DFT-r2SCAN run on interface-adjacent O vacancy for o-Hf0.5Zr0.5O2(100) on a-SiO2, 2.1 Å from interface 2 in a-SiO2, coordinated by 2 Si (remark: one site in one model; shallow levels aren't counted) finished: stable charge with the Fermi level at the VBM of orthorhombic Hf0.5Zr0.5O2 = 2 e, stable charge with the Fermi level at the CBM of orthorhombic Hf0.5Zr0.5O2 = 0.00 e